Task: estimate the HSEsol result for cubic CsPbCl3 in Pm-3m.
Answer: isotropic shear modulus 10.3 GPa, Young's modulus of a randomly oriented polycrystal 27.3 GPa, isotropic Poisson's ratio 0.319, stiffness matrix element C11 59.1 GPa, stiffness matrix element C12 8.1 GPa and stiffness matrix element C13 8.1 GPa
In experiments on it, the shear modulus is 5.67 GPa (cubic perovskite, single crystal, 323 K, isotropic Hill average from single-crystal elastic constants, ultrasonic pulse) and the Poisson's ratio is 0.373 (cubic perovskite, 323 K, Hill average of single-crystal constants, pulse ultrasonic elastic constants).